Computed values

Q: What does GGA-PBEsol give for the (100) facet of WPtCu (#129) (5.5 Å thick film)?
A: The surface energy σ is 2.6 J/m2.

Task: estimate the SevenNet-0 (machine-learned potential) result for the (10$\bar{1}$1) facet of DyAl$_2$Si$_2$ (#164) (12.6 Å thick film) (remark: not the ground state).
Answer: surface energy σ 0.7 J/m2

Q: What does r2SCAN+SOC give for the (110) facet of TiMo$_3$ (#225) (8.8 Å thick film)?
A: The surface energy σ is 2.7 J/m2.

Task: estimate the DFT-LDA result for the (110) facet of ZrNH (#216) (8.8 Å thick film) (remark: doubtful: it includes the strain energy of another functional's geometry).
Answer: surface energy σ 1.6 J/m2

Q: What does HSE give for the (110) facet of K$_3$BAs$_2$ (#15) (19.0 Å thick film)?
A: The surface energy σ is 0.2 J/m2.

Task: estimate the GGA-PBEsol result for the (110) facet of LaYAgCu (#99) (5.0 Å thick film).
Answer: surface energy σ 1.0 J/m2

Task: estimate the AM05 result for the (101) facet of CuGaAl (#129) (9.9 Å thick film) (remark: doubtful: it includes the strain energy of another functional's geometry).
Answer: surface energy σ 1.4 J/m2

Q: What does PET-OMat-S (machine-learned potential) give for the (001) surface of Mg2YGa4 (C2/c) (11.5 Å film)?
A: The surface energy σ is 0.8 J/m2.

Task: estimate the MACE-MPA-0 (machine-learned potential) result for the (100) facet of ordered Ni$_2$Ge$_{0.5}$Si$_{0.5}$ (#31) (5.6 Å thick film).
Answer: surface energy σ 1.9 J/m2

Q: What does MACE-MPA-0 (machine-learned potential) give for the (001) facet of Na$_5$InO$_4$ (#59) (10.9 Å thick film)?
A: The surface energy σ is 0.7 J/m2.

Q: What does r²SCAN give for the (11$\bar{2}$0) facet of YMnC$_2$ (#194) (5.0 Å thick film) (remark: doubtful: it includes the strain energy of another functional's geometry)?
A: The surface energy σ is 1.9 J/m2.

Task: estimate the MACE-MPA-0 (machine-learned potential) result for the (010) facet of Sc$_3$Co$_2$Si$_4$ (#12) (5.8 Å thick film).
Answer: surface energy σ 1.8 J/m2

Q: What does HSEsol give for the (100) facet of ScPtCu (#107) (8.4 Å thick film) (remark: doubtful: it includes the strain energy of another functional's geometry)?
A: The surface energy σ is 1.9 J/m2.

Task: estimate the r²SCAN result for the (001) facet of HfAg (#129) (13.1 Å thick film).
Answer: surface energy σ 2.9 J/m2

Task: estimate the r²SCAN result for the (101) facet of TaPd$_5$Al$_4$ (#123) (8.7 Å thick film).
Answer: surface energy σ 1.9 J/m2

Task: estimate the r²SCAN result for the (010) facet of Pd$_8$Ga$_2$Ge (#71) (10.5 Å thick film).
Answer: surface energy σ 1.4 J/m2

Task: estimate the r2SCAN+rVV10 result for the (11$\bar{2}$0) facet of Ge$_3$Si$_2$C (#156) (9.2 Å thick film) (remark: doubtful: it includes the strain energy of another functional's geometry).
Answer: surface energy σ 0.7 J/m2

Task: estimate the r²SCAN result for the (100) surface of Ta3Al2 (P4/mbm) (6.9 Å film).
Answer: surface energy σ 2.9 J/m2

Q: What does r2SCAN+D3(BJ)-ATM give for the (110) surface of NbRhAl2 (P4/mmm) (10.4 Å film)?
A: The surface energy σ is 2.3 J/m2.

Q: What does PET-MAD-S 1.6 (machine-learned potential) give for the (11$\bar{2}$0) facet of CdZn$_2$S$_2$Se (#160) (7.9 Å thick film)?
A: The surface energy σ is 0.3 J/m2.

Q: What does HISS give for the (11$\bar{2}$0) facet of Co$_3$Ni$_2$Ag (#187) (7.6 Å thick film) (remark: doubtful: it includes the strain energy of another functional's geometry)?
A: The surface energy σ is 0.9 J/m2.

Q: What does DFT-LDA give for the (110) surface of W3MoCr2 (P4/mmm) (4.3 Å film) (remark: doubtful: it includes the strain energy of another functional's geometry)?
A: The surface energy σ is 3.3 J/m2.

Task: estimate the GGA-PBEsol result for the (10$\bar{1}$0) facet of Ni$_6$Cu$_3$Sn$_2$Sb (#164) (10.8 Å thick film).
Answer: surface energy σ 1.5 J/m2

Q: What does r²SCAN give for the (100) facet of Cs$_2$MgSnTe$_4$ (#121) (9.0 Å thick film)?
A: The surface energy σ is 0.2 J/m2.

As measured, SiC (hexagonal, P63mc) has a mean surface energy of 3 J/m².
Q: What does r²SCAN give for the (010) surface of SiC (Amm2) (15.7 Å film)?
A: The surface energy σ is 2.5 J/m2.

Q: What does vdW-DF give for the (110) facet of MoPt$_3$Cu$_2$ (#123) (11.7 Å thick film) (remark: doubtful: it includes the strain energy of another functional's geometry)?
A: The surface energy σ is 1.9 J/m2.

Q: What does GGA-PBEsol give for the (010) facet of CoPt$_3$Ni$_3$ (#44) (9.0 Å thick film)?
A: The surface energy σ is 2.5 J/m2.

Q: What does GGA-PBEsol give for the (010) facet of SrW$_2$O$_6$ (#12) (4.4 Å thick film)?
A: The surface energy σ is 1.1 J/m2.

Q: What does MACE-MPA-0 (machine-learned potential) give for the (010) facet of Al$_4$PAsSb$_2$ (#8) (10.4 Å thick film)?
A: The surface energy σ is 0.6 J/m2.

Q: What does DFT-LDA give for the (110) facet of MnRuCoSn (#216) (8.6 Å thick film) (remark: doubtful: it includes the strain energy of another functional's geometry)?
A: The surface energy σ is 2.1 J/m2.

Task: estimate the PET-OMAD-S (machine-learned potential) result for the (10$\bar{1}$0) facet of SrTe (strontium monotelluride) (#194) (11.9 Å thick film).
Answer: surface energy σ 0.4 J/m2

Experiment gives Fe (α (bcc), Im-3m) a mean surface energy of 2.2 J/m².
Task: estimate the r²SCAN result for the (111) facet of Fe (elemental iron) (#225) (9.8 Å thick film) (remark: doubtful).
Answer: surface energy σ 2.4 J/m2